C2H4 adsorbed on Ru(0001), with a quarter layer of O in hcp hollows (2×2) (coverage 0.99 per nm², intact) was studied in rev-vdW-DF2 (remark: not checked against measurements), where its adsorption energy E_ads (negative = exothermic) equals -1.15 eV.
Within r²SCAN with HSE06 band edges, Na_Hf in monoclinic hafnium oxide (chemical potentials referenced to the elemental phases) (remark: not checked against measurements) is found to have a defect formation energy at mid-gap of 7.47 eV and a stable charge state q at midgap EF of -3 e.
N_C in carbon (C) (space group Fd-3m, #227) (charge +1, atom: C with 3 C at 1.54 Å and 1 N at 1.56 Å, 1.6 Å from the defect) was studied in HSE06 ΔSCF on r²SCAN geometries (remark: such values missed their lab check), where its C 1s core-level binding energy shift from the defect-free crystal equals 2.26 eV.
Bis(ethylcyclopentadienyl)ruthenium adsorbed on a full inhibitor layer of butyltrihydroxysilane (bound by Si(nBu)(OH)3 → SiC4H11O3* + H*; 2.8 per nm²), less one molecule per cell, on methylated amorphous SiO2 as a model for SiOCH, with 2.8 Si–CH3 nm⁻² and 1.4 OH nm⁻² (lateral cell area: 1.45 nm²) was studied in transition-state theory on rev-vdW-DF2//r²SCAN+rVV10 (remark: not checked against measurements; one patch of a glass that a learned potential made; the slab may have a lower form; with estimated vibrations), where its activation energy for molecular desorption from the Arrhenius equation at 250 °C equals 0.70 eV, its log10 of the rate coefficient for molecular desorption in s⁻¹ at 150 °C equals 9.9, its log10 of the rate coefficient for molecular desorption in s⁻¹ at 250 °C equals 11.5 and its log10 of the rate coefficient for molecular desorption in s⁻¹ at 350 °C equals 12.6.